1. amorphous La2O3 network, reaction La-O + H2 → La-H + H-O of one molecule with one La-O bond, at one 2.39 Å bond picked for a low transition state and for a low product, with the attacked La bonded to 6 O, and the leaving O to 3 La at angles of 105° and 106° to the bond, in the product: r2SCAN+rVV10 (remark: a learned potential made the glass; other bonds change too; the attacked bond doesn't fully break) distance from the attacked La to the leaving O 2.63 Å, distance from the attacked La to the molecule's attacking H 2.62 Å, distance from the molecule's attacking H to the transferred H 2.63 Å, distance from the leaving O to the transferred H 0.99 Å